{"formula": "the transition state of the gas-phase ligand exchange TaH(CH3)2Cl2 + AlH3 → TaH2(CH3)Cl2 + AlH2(CH3)", "case": "singlet path, step 2 of 2", "xc": "ωB97X-D3(BJ)", "Ta-C distance (bond that the reaction breaks) [Å]": 2.53, "Ta-C Mayer bond order (bond that the reaction breaks)": 0.42, "Al-H distance (bond that the reaction breaks) [Å]": 1.71, "Al-H Mayer bond order (bond that the reaction breaks)": 0.36, "Ta-H distance (bond that the reaction forms) [Å]": 1.89, "Ta-H Mayer bond order (bond that the reaction forms)": 0.55}